First-principles data

## adsorbed Mg monomer at a type-B step (triangular microfacet) on Cu(111)
GGA-PBEsol results
energy change for attachment to the step from the lower terrace, relative to the terrace site: -0.598 eV

## rutile (TiO2), Ni-for-Ti substitution, charge -1, spin 1/2, about C2h symmetry, nucleus: O with 2 Ti at 1.87 to 2.02 Å and 1 Ni at 1.91 Å, 1.91 Å from the atom with the most spin, mean of 4 alike
HSE results
atomic p spin population ρ_p (PAW sphere): -0.030 electrons

## gas-phase dissociative ionization e⁻ + Mg(NH2)(OtBu) → Mg(NH2)⁺ + OtBu + 2 e⁻
CCSD(T)//ωB97X-D3(BJ) results
remark: not checked against measurements
thermochemical threshold at 0 K: 11.43 eV

## RhSi (P213), cleavage on the (100) plane, B20 structure, cut between atomic planes 1.43 Å apart, with Rh and Si outermost on both sides
r2SCAN+rVV10 on r2SCAN geometries results
remark: not checked against measurements
work of cleavage into two relaxed (1×1) surfaces: 3.69 J/m²
rigid W_sep (both faces together, unrelaxed): 4.00 J/m²
σ_max of the rigid traction–separation curve (estimated at the r²SCAN peak position): 26.6 GPa

## gas-phase protolysis Ru(CH3)Cp(CO)2 + HCl → Ru(CH3)Cl(CO)2 + CpH
transition-state theory with Eckart tunneling on r2SCAN-D4//ωB97X-D3(BJ) (ωB97X-V for some structures) results
remark: the same calculation in ωB97M-V missed its lab check on rates; part of the path wasn't followed, so the barrier may be higher
base-10 logarithm of the limiting high-pressure rate constant k_∞ in cm³ molecule⁻¹ s⁻¹ at 100 °C: -27.4
base-10 logarithm of the limiting high-pressure rate constant k_∞ in cm³ molecule⁻¹ s⁻¹ at 200 °C: -24.3
base-10 logarithm of the limiting high-pressure rate constant k_∞ in cm³ molecule⁻¹ s⁻¹ at 300 °C: -22.2
base-10 logarithm of the limiting high-pressure rate constant k_∞ in cm³ molecule⁻¹ s⁻¹ at 400 °C: -20.7

## WC (P-6m2), free-standing 1.28 nm thick (0001) film, 9 atomic layers, both faces W-terminated, with 6.8 F atoms/nm² adsorbed in an ordered layer on the top face
RPBE on rescaled r2SCAN geometries results
remark: this method missed its lab check on elements' work functions
average work function of the top and bottom surfaces: 4.39 eV

## wurtzite GaN (P63mc), As interstitial, charge state +3, free-carrier scattering neglected, directionally averaged
PBEsol (partly with r2SCAN force constants) + T-matrix and Boltzmann transport results
remark: the same calculation in r2SCAN missed its lab check on dopants that give free carriers; the defect's scattering is probably a little low; rough, as an atom is too loosely held to be harmonic
defect concentration at which κ_latt(300 K) is 10% below its defect-free value: 2.9e+18 cm⁻³
defect concentration at which κ_latt(300 K) is 50% below its defect-free value: 3.6e+19 cm⁻³

## wurtzite AlN (P63mc), Al on N's site, net spin 0 μB at charge +4 and 1 μB at charge +3
HSE results
remark: the same atoms are lower as another defect; one charge is never the lowest (negative U); an unsure charge correction; such energies were too low in their lab check
E_em^vert (e⁻ capture, initial q = +4): 1.92 eV
Franck-Condon photoionization energy for electron release from charge +3: 4.53 eV
vertical emission energy for radiative capture of a hole by the defect in charge state +3: 1.06 eV
Franck-Condon photoionization energy for hole release from charge +4: 3.67 eV

## amorphous Ga2O3, Ga atom (bonded to 4 O; 3.42 Å from the defect) at an O vacancy (charge +2; the missing O was bonded to 4 Ga; nearest metals Ga at 2.1 Å, Ga at 2.1 Å, Ga at 2.3 Å, Ga at 2.4 Å and Ga at 3.1 Å)
r²SCAN results
remark: not checked against measurements; a learned potential made the glass; without the cell's charged background, about 0.2 eV higher per unit of positive charge; with the core hole its sign may differ
initial-state chemical shift of the Ga 1s binding energy from its mean in the defect-free film: 0.28 eV
ΔE_B(Ga 1s, initial state) with respect to the same site in the defect-free cell: 0.20 eV

## amorphous indium-zinc oxide (1:3 In:Zn), Zn atom (bonded to 4 O; 3.89 Å from the defect) at interstitial H (charge -1; as a hydroxyl; nearest metals Zn at 2.4 Å, Zn at 2.4 Å, Zn at 2.7 Å, Zn at 2.8 Å and Zn at 2.9 Å)
r²SCAN results
remark: such values missed their lab check; a learned potential made the glass; it may ionize in a larger cell; metals trap two of the electrons, and in HSE06 such forms are almost never as stable as charge +1; includes a lasting rearrangement of the glass
⁶⁷Zn C_Q: 22.9 MHz
asymmetry parameter η of the electric field gradient tensor: 0.77

## Ge(111) with each top-layer Ge atom bearing one H, reaction Ge-H* + InMe3 → Ge-InMe2* + CH4 (ligand exchange on a hydrogen-ended surface), surface cell area 1.25 nm²
transition-state theory on ωB97M-V//r2SCAN+rVV10 with a CCSD(T) cluster correction results
remark: not checked against measurements
log10(k/s⁻¹) from the adsorbed state at 300 °C: 2.2
log10(k/s⁻¹) from the adsorbed state at 400 °C: 3.6

## gaseous [AlMe2(OiPr)]2, name: isopropoxodimethylaluminium dimer
binary-encounter-Bethe (BEB) theory on G0W0 levels//ωB97X-D3(BJ) results
remark: not checked against measurements
electron impact energy at maximum σ_ion: 72 eV

## amorphous Ga-Zn oxide (Ga:Zn = 5:1), Ga atom (bonded to 5 O; 3.92 Å from the defect) at interstitial H (charge -1; as H on metal; nearest metals Ga at 1.5 Å, Ga at 2.5 Å, Ga at 2.8 Å, Ga at 2.9 Å and Ga at 2.9 Å)
HSE06 on r2SCAN geometries results
remark: such values missed their lab check; a learned potential made the glass; usually not the lowest form at this charge; includes a lasting rearrangement of the glass
⁷¹Ga C_Q: -13.0 MHz

## OH/Si(111) at 1 ML coverage (one OH on every topmost Si), etch step (*Si)3Si(OH) + HF(g) → (*Si)2SiF(OH) + *SiH (HF breaking the Si-Si back bond), 1.15 nm² supercell
RPBE//r2SCAN+rVV10 results
remark: r2SCAN+rVV10 missed its lab check on barriers
activation energy from the adsorbed state: 1.86 eV
TS energy relative to isolated reactants: 1.46 eV
backward barrier: 1.54 eV

## Se2 W1, W PKA, 2H polytype, coordination 6 to Se, 150-atom box at 0 K, r2SCAN+rVV10-relaxed lattice, recoil direction about 3° from [-1010], 38° away from a neighbour bond, impact parameter 1.6 Å relative to the W atom 2.9 Å ahead, single 42.8 eV recoil trajectory
r2SCAN molecular dynamics results
ΔE_pot at 98.83 fs (relative to the pristine crystal): 31.29 eV
ΔE_pot at 140.91 fs (relative to the pristine crystal): 28.24 eV
ΔE_pot at 210.98 fs (relative to the pristine crystal): 26.49 eV
ΔE_pot at 316.95 fs (relative to the pristine crystal): 26.07 eV
ΔE_pot at 474.49 fs (relative to the pristine crystal): 22.17 eV
ΔE_pot at 705.81 fs (relative to the pristine crystal): 19.90 eV

## gas-phase silylation reaction VOCl3 + Si2Cl6 → VO(SiCl3)Cl2 + SiCl4
r2SCAN-D4//ωB97X-D3(BJ) results
remark: not checked against measurements; a species has a lower, rearranged form
ΔH_rxn at 298 K: 36.0 kJ/mol

## the reaction Ti(cyclo[CCHCHCHCHCH])* → Ti* + cyclo[CCHCHCHCHCH]* on Si/Ti-terminated Ti5Si3(0001)
optB88-vdW//rev-vdW-DF2 results
remark: this method puts whole depositions too far uphill; the program warned about an electronic state
reaction energy for separately adsorbed reactants and products: 0.33 eV

## 4H-SiC (P63mc), Au-for-Si substitution, 4H polytype, charge -1, spin 1, on the hexagonal site of Si, about Cs symmetry, nucleus: C with 3 Si at 1.82 to 1.85 Å and 1 Au at 2.13 Å, 2.13 Å from the atom with the most spin
DD-PBE0 on HSE06 geometries results
remark: the ground state is unsure
carbon-13 contact hyperfine coupling: 14.8 MHz
anisotropic ¹³C HFC A_aniso (A∥ = A_iso + 2A_aniso): 13.0 MHz
spin density integrated over the atom's Voronoi cell: 0.301 electrons

## rutile SnO2, Ar interstitial, lowest-energy state along the hop path
HSE results
remark: not checked against measurements
lowest eigenvalue of the elastic dipole tensor in charge state 0 (positive for lattice expansion): 11.3 eV
intermediate eigenvalue of the elastic dipole tensor in charge state 0 (positive for lattice expansion): 18.4 eV
largest principal value of the elastic dipole tensor in charge state 0 (positive for lattice expansion): 18.4 eV

## β-Si3N4(0001) with 6.0 NH2 and 6.0 NH per nm², Co atom (in a molecule with no bond to the surface; bonded to 5 C and Co; one of 2 alike) of intact adsorbed dicobalt hexacarbonyl tert-butylacetylene, coverage 0.67 per nm²
r2SCAN ΔSCF on r2SCAN+rVV10 geometries results
remark: not checked against measurements; less sure, as electrons probably drifted into a level that the hole pulls down; less sure for a transition metal in a compound
core-level Co 2p3/2 binding-energy shift (relative to Co bonded to 5 C and Co in gaseous CCTBA): -1.01 eV
final-state (screening) part of the Co 2p3/2 shift (relative to Co bonded to 5 C and Co in gaseous CCTBA): -0.79 eV

## gaseous BH2(tBu), name: (tert-butyl)borane
binary-encounter-Bethe (BEB) theory on Hartree-Fock orbitals with an ωB97M-V threshold results
remark: this method missed its lab check
total electron ionization (EI) cross-section maximum: 13.3 Å²

## amorphous In-Ga-Zn-O (In:Ga:Zn = 1:4:1), O atom (neighbours Ga at 1.87 Å (which has 4 O), Zn at 2.02 Å (4 O), Ga at 2.15 Å (5 O), Zn at 2.20 Å (4 O)), undefected host, quenched structure no. 4, broadening width 1 eV, energies corrected to reproduce the experimental peak in ZnO
LAK with a full core hole on r2SCAN geometries results
remark: such values missed their lab check; a learned potential made the glass
onset energy of the oxygen K-edge NEXAFS spectrum at the 0.25 Mb level: 532.10 eV
absorption-weighted mean photon energy ⟨E⟩ at the O K edge from 528 to 548 eV: 538.40 eV
O K-edge XAS peak position (1st of 3 peaks): 534.2 eV
energy of the 2nd of 3 maxima in the oxygen K-edge X-ray absorption spectrum: 539.8 eV
O K-edge absorption peak energy (3rd of 3 peaks): 544.7 eV

## clean Ti(0001), ordered monolayer of the phosphonic acid C4H11O3P (R-PO(OH)2 → RPO3H* + ½ H2, R = butyl), molecular coverage 3.85 nm⁻², 2 per periodic cell
rev-vdW-DF2 results
remark: this kind of calculation missed its lab check; r2SCAN+rVV10's magnetism here may be an artefact; such changes were mostly too negative; without spin, though the layer may be magnetic
change in work function after coating (Δφ): -2.00 eV

## antipolar orthorhombic (Pbca) Hf0.5Zr0.5O2 with Zn on 6.25% of the cation sites and W on 6.25% of the cation sites, stress-free, one quasi-random Hf14Zr14Zn2W2O64 cell
r²SCAN results
remark: not checked against measurements
energy referenced to the polar Pca21 structure: -4.2 meV per formula unit